Computed values

Within HSE06 on r2SCAN geometries, a Ga atom (bonded to 4 O; 3.29 Å from the defect) at an O vacancy (charge 0; the missing O was bonded to 2 Ga and 1 Zn; nearest metals Ga at 1.4 Å, Ga at 1.6 Å, Zn at 2.2 Å, Ga at 3.3 Å and In at 3.3 Å) in amorphous InGaZnO4 of low density (5.24 g/cm³) (remark: such values missed their lab check; a learned potential made the glass) is found to have a NQCC C_Q for Ga-71 of -8.1 MHz.